Computed values

1. Ca3BiP in Pmmn: r²SCAN+rVV10 shifted to the HSE06 gap calculated absorption threshold measured from the band-gap energy 0.29 eV, absorption threshold for vertical transitions at α = 10 μm⁻¹ 2.00 eV, α_dir(589 nm) 17 per μm, ideal solar conversion efficiency of a 0.5 micron thick PV cell without phonon-assisted absorption 23.6 %
2. 3R-Lu2CCl2: r²SCAN+rVV10 shifted to the HSE06 gap calculated absorption threshold measured from the band-gap energy 0.15 eV, absorption threshold for vertical transitions at α = 10 μm⁻¹ 1.87 eV, α_dir(589 nm) 21 per μm, ideal solar conversion efficiency of a 0.5 micron thick PV cell without phonon-assisted absorption 23.4 %
3. La2ZrTe5 (lanthanum zirconium telluride) in Pnma, no. 62: r²SCAN+rVV10 shifted to the HSE06 gap calculated absorption threshold measured from the band-gap energy 0.37 eV, absorption threshold for vertical transitions at α = 10 μm⁻¹ 1.84 eV, α_dir(589 nm) 20 per μm, ideal solar conversion efficiency of a 0.5 micron thick PV cell without phonon-assisted absorption 21.4 %
4. Na2PaUS6 in P21/c: r²SCAN shifted to the HSE06 gap calculated absorption threshold measured from the band-gap energy 0.31 eV, absorption threshold for vertical transitions at α = 10 μm⁻¹ 2.61 eV, α_dir(589 nm) 0.00 per μm, ideal solar conversion efficiency of a 0.5 micron thick PV cell without phonon-assisted absorption 11.1 %
5. C8N4S3 in P21/c, no. 14: r²SCAN+rVV10 shifted to the HSE06 gap calculated absorption threshold measured from the band-gap energy 0.03 eV, absorption threshold for vertical transitions at α = 10 μm⁻¹ 2.86 eV, α_dir(589 nm) 0.00 per μm, ideal solar conversion efficiency of a 0.5 micron thick PV cell without phonon-assisted absorption 14.8 %
6. TlYSe2 in P63/mmc: r²SCAN+rVV10 shifted to the HSE06 gap calculated absorption threshold measured from the band-gap energy 1.40 eV, absorption threshold for vertical transitions at α = 10 μm⁻¹ 3.56 eV, α_dir(589 nm) 0.00 per μm, ideal solar conversion efficiency of a 0.5 micron thick PV cell without phonon-assisted absorption 1.8 %
7. FrH4I3 in C2/m, no. 12: r²SCAN+rVV10 shifted to the HSE06 gap calculated absorption threshold measured from the band-gap energy 0.18 eV, absorption threshold for vertical transitions at α = 10 μm⁻¹ 2.63 eV, α_dir(589 nm) 0.00 per μm, ideal solar conversion efficiency of a 0.5 micron thick PV cell without phonon-assisted absorption 9.5 %
8. CsBiIn2Br6 (cesium bismuth indium bromide) in R3, no. 146: r²SCAN shifted to the HSE06 gap + SOC calculated absorption threshold measured from the band-gap energy 0.08 eV, absorption threshold for vertical transitions at α = 10 μm⁻¹ 2.08 eV, α_dir(589 nm) 11 per μm, ideal solar conversion efficiency of a 0.5 micron thick PV cell without phonon-assisted absorption 30.0 %